When a substitutional Si impurity at the F site in α-calcium fluoride is calculated with r2SCAN with HSE06 band edges (remark: an unsure finite-size correction; the host's gap may be too narrow), the trap level Et − Ev (5+/3+) is 4.22 eV, the trap depth Ec − Et (5+/3+) is 5.22 eV, the trap level Et − Ev (3+/2+) is 5.13 eV and the trap depth Ec − Et (3+/2+) is 4.31 eV.
When interstitial Co in magnesium oxide is calculated with hybrid DFT (HSE06) (remark: a lower state may be missing; less sure for a partly filled d or f shell; a charge may not be stable; the host's gap may be too narrow; this method missed its lab check), the acceptor ionization energy (0/-) is 6.45 eV and the trap depth Ec − Et (0/-) is 0.09 eV.
When interstitial Ag in monoclinic gallium oxide is calculated with DD-RSH-CAM (remark: a lower state may be missing; less sure for a partly filled d or f shell; an unsure finite-size correction; a charge may not be stable; the carriers may be the host's own; the host's gap may be too wide; this method missed its lab check), the trap level Et − Ev (5+/4+) is 0.57 eV and the trap depth Ec − Et (5+/4+) is 5.17 eV.
When a substitutional Ge impurity at the Sc site in cubic scandium oxide (on the 8a site with 6 O neighbours at a mean 2.12 Å) is calculated with hybrid DFT (HSE06) (remark: the host's gap may be too narrow; this method missed its lab check), the trap level Et − Ev (+/-) is 4.21 eV and the trap depth Ec − Et (+/-) is 1.51 eV.
When interstitial F in gallium nitride (in its lowest form at each charge) is calculated with DD-r2SCAN (remark: not checked against measurements), the trap level Et − Ev (+/-) is 0.84 eV, the linear pressure coefficient of ε(+1/-1) − E_VBM is -9 meV/GPa and the ∂(E_CBM − ε(+1/-1))/∂P is 47 meV/GPa.
When Zn on Ge's site in alpha-GeSe in Pnma is calculated with hybrid DFT (HSE06) (remark: a charge may not be stable), the trap level Et − Ev (0/2-) is 1.23 eV and the trap depth Ec − Et (0/2-) is 0.13 eV.
We ran rev-vdW-DF2 on substitutional vanadium (V on W) in free-standing 1L 2H-WTe2 (remark: depends on the cell's size; such values missed their lab check) and found that its trap level Et − Ev (+/0) is -0.21 eV, its donor ionization energy (+/0) is 1.31 eV and its ε(+1/0) vs. vacuum is -5.11 eV.
When Cu adatom on a freestanding InSe monolayer is calculated with hybrid DFT (HSE06) (remark: the same atoms are lower as another defect; such values missed their lab check), the trap level Et − Ev (+/0) is 1.78 eV, the donor ionization energy (+/0) is 0.48 eV, the ε(+1/0) vs. vacuum is -4.65 eV, the acceptor ionization energy (0/-) is 1.99 eV, the trap depth Ec − Et (0/-) is 0.28 eV and the ε(0/-1) vs. vacuum is -4.44 eV.
We ran G0W0 from r2SCAN + r2SCAN relaxation energies on I on Ge's site in zinc-blende GeSi in F-43m (remark: a charge may not be stable; not converged with the cell's size; not checked against measurements) and found that its trap level Et − Ev (+/0) is 0.94 eV and its acceptor ionization energy (0/-) is 1.12 eV.
When interstitial Ti in beta-Si3N4 in P63/m is calculated with r2SCAN with HSE06 band edges (remark: a lower state may be missing; less sure for a partly filled d or f shell; the host's gap may be too narrow), the trap level Et − Ev (2+/+) is 2.69 eV, the trap depth Ec − Et (2+/+) is 3.08 eV, the trap level Et − Ev (+/0) is 4.94 eV, the donor ionization energy (+/0) is 0.82 eV, the acceptor ionization energy (0/-) is 5.32 eV and the trap depth Ec − Et (0/-) is 0.45 eV.
We ran hybrid DFT (HSE06) on a substitutional P impurity at the Nb site in B-niobium pentoxide in C2/c (remark: the carriers may be the host's own; a charge may not be stable; the host's gap is unsure) and found that its trap level Et − Ev (4+/2+) is 1.36 eV and its trap depth Ec − Et (4+/2+) is 2.81 eV.
We ran DFT (r2SCAN) on interstitial O in amorphous In-Ga-Zn oxide (In:Ga:Zn = 1:3:2) (mean over sites) (remark: a learned potential made the glass; not checked against measurements, and a related check on crystals missed) and found that its trap level Et − Ev (0/2-) is 0.55 eV.
When interstitial Ru in α-aluminum fluoride is calculated with r2SCAN with HSE06 band edges (remark: a lower state may be missing; less sure for a partly filled d or f shell; an unsure finite-size correction; the carriers may be the host's own; a charge may not be stable; the host's gap may be too narrow; the guest may have taken a host atom's site), the trap level Et − Ev (4+/3+) is 0.87 eV and the trap depth Ec − Et (4+/3+) is 9.65 eV.
We ran r2SCAN+rVV10 with HSE06 band edges on a substitutional Mo impurity at the B site in h-boron nitride (remark: less sure for a partly filled d or f shell; the host's gap may be too narrow) and found that its trap level Et − Ev (+/0) is 2.91 eV, its donor ionization energy (+/0) is 2.61 eV, its acceptor ionization energy (0/-) is 3.90 eV and its trap depth Ec − Et (0/-) is 1.61 eV.
When B on C's site next to B on C's site in 4H-SiC in P63mc (in its lowest form at each charge) is calculated with DFT (r2SCAN) (remark: not checked against measurements), the trap level Et − Ev (+/0) is 0.02 eV, the linear pressure coefficient of ε(+1/0) − E_VBM is 0 meV/GPa and the ∂(E_CBM − ε(+1/0))/∂P is 2 meV/GPa.
When interstitial Mg in tetragonal barium titanate in P4mm is calculated with DD-RSH-CAM (remark: the perfect host is probably unstable at 0 K; a lower state may be missing; this method missed its lab check), the trap level Et − Ev (2+/+) is 3.84 eV and the trap depth Ec − Et (2+/+) is 0.50 eV.
We ran DD-RSH-CAM on a substitutional Nb impurity at the In site in indium gallium zinc oxide in R3m (remark: less sure for a partly filled d or f shell; the host's gap may be too wide) and found that its trap level Et − Ev (2+/+) is 3.79 eV and its trap depth Ec − Et (2+/+) is 0.68 eV.
We ran DD-RSH-CAM on interstitial Mo in ceria (CeO2) (remark: a lower state may be missing; less sure for a partly filled d or f shell; r2SCAN misplaces the host's 4f levels; an unsure finite-size correction; this method missed its lab check) and found that its trap level Et − Ev (6+/4+) is 1.65 eV and its trap depth Ec − Et (6+/4+) is 3.48 eV.
We ran dielectric-dependent range-separated hybrid r2SCAN on S_Ge in free-standing puckered monolayer GeS (remark: the same atoms are lower as another defect; a charge is only barely stable; such values missed their lab check) and found that its trap level Et − Ev (+/0) is 0.54 eV, its donor ionization energy (+/0) is 2.92 eV and its ε(+1/0) vs. vacuum is -5.60 eV.
We ran DD-r2SCAN on a substitutional Tc impurity at the Hf site in baddeleyite-type hafnium oxide (net spin 2 μB at charge +1 and 3 μB at charge 0) and found that its trap level Et − Ev (+/0) is 2.15 eV and its donor ionization energy (+/0) is 4.43 eV.
We ran dielectric-dependent range-separated hybrid r2SCAN on S_Se in free-standing puckered monolayer SnSe (remark: the defect holds the carrier little better than the perfect sheet does; such values missed their lab check) and found that its trap level Et − Ev (0/2-) is 2.10 eV, its trap depth Ec − Et (0/2-) is 0.10 eV and its ε(0/-2) vs. vacuum is -2.99 eV.
We ran hybrid DFT (HSE06) on a substitutional Fe impurity at the B site in c-boron arsenide (remark: less sure for a partly filled d or f shell; this method missed its lab check) and found that its trap level Et − Ev (+/0) is 0.26 eV, its donor ionization energy (+/0) is 1.57 eV, its acceptor ionization energy (0/-) is 0.88 eV and its trap depth Ec − Et (0/-) is 0.94 eV.
We ran r2SCAN+rVV10 + SOC on substitutional As on the Se site in freestanding 1T-PtSe2 monolayer (remark: such values missed their lab check) and found that its trap level Et − Ev (+/0) is -0.28 eV, its donor ionization energy (+/0) is 1.68 eV, its ε(+1/0) vs. vacuum is -6.03 eV, its acceptor ionization energy (0/-) is 0.66 eV, its trap depth Ec − Et (0/-) is 0.74 eV and its ε(0/-1) vs. vacuum is -5.09 eV.
When a substitutional Mg impurity at the Li site in LiNbO3-type lithium tantalate is calculated with hybrid DFT (HSE06) (remark: a less sure level; may be too deep; the host's gap is unsure; this method missed its lab check), the trap level Et − Ev (+/0) is 5.25 eV and the donor ionization energy (+/0) is 0.24 eV.
We ran hybrid DFT (HSE06) on C on S's site beside a vacancy of S across the layer in free-standing monolayer 2H-MoS2 (remark: such values missed their lab check) and found that its trap level Et − Ev (+/0) is -0.12 eV, its donor ionization energy (+/0) is 2.34 eV, its ε(+1/0) vs. vacuum is -6.50 eV, its acceptor ionization energy (0/-) is 1.77 eV, its trap depth Ec − Et (0/-) is 0.45 eV and its ε(0/-1) vs. vacuum is -4.61 eV.
We ran r2SCAN+rVV10 on the Y_W-V_S defect pair in a free-standing 2H-WS2 monolayer (remark: such values missed their lab check) and found that its trap level Et − Ev (-/2-) is 1.92 eV, its trap depth Ec − Et (-/2-) is 0.05 eV and its ε(-1/-2) vs. vacuum is -4.03 eV.
When B_Se in free-standing monolayer 2H-WSe2 is calculated with rev-vdW-DF2 (remark: such values missed their lab check), the trap level Et − Ev (+/0) is -0.20 eV, the donor ionization energy (+/0) is 1.80 eV, the ε(+1/0) vs. vacuum is -5.51 eV, the acceptor ionization energy (0/-) is 0.57 eV, the trap depth Ec − Et (0/-) is 1.03 eV and the ε(0/-1) vs. vacuum is -4.74 eV.
When nitrogen substituting for oxygen in amorphous indium gallium zinc oxide (In:Ga:Zn = 2:1:1) (at an O site originally bonded to Ga at 1.87 Å, In at 2.10 Å, In at 2.25 Å) is calculated with hybrid DFT (HSE06) (remark: a learned potential made the glass; not checked against measurements, and a related check on crystals missed; one site in one model), the trap level Et − Ev (+/-) is 1.76 eV.
When a substitutional Au impurity at the In site in indium phosphide (net spin 3 μB at charge +1 and 2 μB at charge 0) is calculated with HISS (remark: the spin is unsure; this method missed its lab check), the trap level Et − Ev (+/0) is 0.12 eV and the donor ionization energy (+/0) is 1.61 eV. Experimentally, InP (F-43m) has a defect level below the conduction band of 0.55 eV (for Au, donor, isolated substitutional, DLTS).
We ran G0W0 from r2SCAN + r2SCAN relaxation energies on a substitutional F impurity at the O site in cuprite cuprous oxide (remark: spin-orbit coupling matters here, and is left out; may be too deep; a charge may not be stable; the carriers probably lie mostly on the host's atoms; not converged with the cell's size; not checked against measurements) and found that its trap level Et − Ev (+/0) is -0.18 eV.
When interstitial C in aluminum nitride (net spin 1 μB at charge -1 and 0 μB at charge -2, in a metastable form at charge -2) is calculated with DD-r2SCAN, the trap level Et − Ev (-/2-) is 5.24 eV and the trap depth Ec − Et (-/2-) is 1.40 eV.
We ran r2SCAN with HSE06 band edges + a polaron self-interaction correction on a substitutional In impurity at the Sn site in rutile tin dioxide (remark: the host's gap may be too narrow; this method missed its lab check) and found that its acceptor ionization energy (0/-) is 0.85 eV and its trap depth Ec − Et (0/-) is 2.00 eV.